When Sr2CN2H2 in P-3m1 is calculated with rev-vdW-DF2, the V/N is 17 Å3/atom.